Simulation summary

amorphous InGaZnO4 (cooled at 3 K/ps), In atom (bonded to 6 O; 3.87 Å from the defect) at an O vacancy holding two H (charge +2; as one H on metal and a hydroxyl; the missing O was bonded to 1 In, 1 Ga and 1 Zn; nearest metals In at 2.0 Å, Ga at 2.0 Å, Zn at 2.5 Å, Zn at 2.9 Å and Ga at 2.9 Å) by HSE06 on r2SCAN geometries (remark: such values missed their lab check, which had only other elements; a learned potential made the glass) => ¹¹⁵In nuclear quadrupole coupling constant (C_Q) 173 MHz
amorphous 4:2:3 indium-gallium-zinc oxide, In atom (bonded to 5 O at 2.10 to 2.16 Å), defect-free, quenched sample 6 by r2SCAN with semicore states (remark: such values missed their lab check, which had only other elements; a learned potential made the glass; the sign means little, as η is near 1) => ¹¹⁵In nuclear quadrupole coupling constant (C_Q) 129 MHz
amorphous 5:1:6 indium-gallium-zinc oxide, In atom (bonded to 6 O; 3.84 Å from the defect) at an O vacancy (charge 0; the missing O was bonded to 1 In, 1 Ga and 1 Zn; nearest metals Zn at 1.5 Å, Ga at 1.7 Å, In at 2.7 Å, Zn at 3.2 Å and Zn at 3.4 Å) by r2SCAN (remark: such values missed their lab check, which had only other elements; a learned potential made the glass; it may ionize in a larger cell) => ¹¹⁵In nuclear quadrupole coupling constant (C_Q) 109 MHz, asymmetry parameter of the nuclear quadrupole interaction 0.68
amorphous 2:1:1 indium-gallium-zinc oxide, In atom (bonded to 5 O; 2.74 Å from the defect) at interstitial H (charge +1; as a hydroxyl; nearest metals In at 2.6 Å, Ga at 2.6 Å, In at 2.7 Å, Ga at 2.8 Å and In at 2.8 Å) by r2SCAN (remark: such values missed their lab check, which had only other elements; a learned potential made the glass; the sign means little, as η is near 1) => ¹¹⁵In nuclear quadrupole coupling constant (C_Q) -226 MHz, asymmetry parameter of the nuclear quadrupole interaction 0.92
amorphous In-Zn oxide (In:Zn = 1:1), In atom (with a share of the trapped electrons; neighbours O at 2.13, 2.20, 2.25 and 2.26 Å; nearest metal In at 2.97 Å; 1.69 Å from the defect) at an O vacancy (charge 0; the missing O was bonded to 2 In and 1 Zn; nearest metals In at 1.7 Å, Zn at 1.7 Å, In at 1.8 Å, Zn at 3.4 Å and Zn at 3.5 Å) by HSE06 on r2SCAN geometries (remark: such values missed their lab check, which had only other elements; a learned potential made the glass) => ¹¹⁵In nuclear quadrupole coupling constant (C_Q) -196 MHz, asymmetry parameter of the nuclear quadrupole interaction 0.36
am-In2O3, In atom (bonded to 5 O at 2.02 to 2.16 Å), defect-free, quenched sample 3 by r2SCAN (remark: such values missed their lab check, which had only other elements; a learned potential made the glass) => ¹¹⁵In nuclear quadrupole coupling constant (C_Q) -89 MHz, asymmetry parameter of the nuclear quadrupole interaction 0.74
amorphous 5:1:3 indium-gallium-zinc oxide, In atom (with a share of the trapped electrons; neighbours O at 2.03, 2.23, 2.25, 2.25 and 2.30 Å; nearest metal Zn at 2.79 Å; 2.03 Å from the defect) at an O vacancy (charge 0; the missing O was bonded to 3 In and 1 Zn; nearest metals Zn at 1.6 Å, In at 2.0 Å, In at 2.2 Å, In at 2.4 Å and In at 3.6 Å) by LAK on r2SCAN geometries (remark: such values missed their lab check, which had only other elements; a learned potential made the glass; it may ionize in a larger cell) => ¹¹⁵In nuclear quadrupole coupling constant (C_Q) -157 MHz, asymmetry parameter of the nuclear quadrupole interaction 0.77
amorphous indium-gallium oxide (3:1 In:Ga), In atom (bonded to 6 O; 3.50 Å from the defect) at an O vacancy (charge +2; the missing O was bonded to 4 In; nearest metals In at 2.4 Å, In at 2.5 Å, In at 2.6 Å, In at 3.1 Å and In at 3.2 Å) by LAK on r2SCAN geometries (remark: such values missed their lab check, which had only other elements; a learned potential made the glass; includes a lasting rearrangement of the glass) => ¹¹⁵In nuclear quadrupole coupling constant (C_Q) 213 MHz
amorphous indium-zinc oxide (2:1 In:Zn), In atom (bonded to 6 O; 3.06 Å from the defect) at interstitial H (charge -1; as H on metal; nearest metals In at 1.9 Å, In at 1.9 Å, In at 3.0 Å, In at 3.1 Å and In at 3.4 Å) by LAK on r2SCAN geometries (remark: such values missed their lab check, which had only other elements; a learned potential made the glass; the structure isn't a minimum in HSE06; usually not the lowest form at this charge) => ¹¹⁵In nuclear quadrupole coupling constant (C_Q) 333 MHz
amorphous 10:1:1 indium-gallium-zinc oxide, In atom (bonded to 5 O and 1 H; to 6 O without the defect; 2.12 Å from the defect) at an O vacancy holding one H (charge +1; as H on metal; the missing O was bonded to 3 In; nearest metals In at 2.1 Å, In at 2.2 Å, In at 2.3 Å, In at 3.5 Å and In at 3.8 Å) by HSE06 on r2SCAN geometries (remark: such values missed their lab check, which had only other elements; a learned potential made the glass) => ¹¹⁵In nuclear quadrupole coupling constant (C_Q) -91 MHz
amorphous indium-zinc oxide (5:1 In:Zn), In atom (bonded to 5 O; to 6 O without the defect; 2.25 Å from the defect) at an O vacancy (charge +2; the missing O was bonded to 3 In; nearest metals In at 2.0 Å, In at 2.3 Å, In at 2.7 Å, In at 3.2 Å and In at 3.3 Å) by LAK on r2SCAN geometries (remark: such values missed their lab check, which had only other elements; a learned potential made the glass) => ¹¹⁵In nuclear quadrupole coupling constant (C_Q) -139 MHz
amorphous 3:1:1 indium-gallium-zinc oxide, In atom (bonded to 5 O; to 6 O without the defect; 2.39 Å from the defect) at an O vacancy (charge 0; the missing O was bonded to 3 In and 1 Ga; nearest metals Ga at 1.6 Å, In at 1.8 Å, In at 2.4 Å, In at 2.7 Å and In at 3.4 Å) by HSE06 on r2SCAN geometries (remark: such values missed their lab check, which had only other elements; a learned potential made the glass) => ¹¹⁵In nuclear quadrupole coupling constant (C_Q) -138 MHz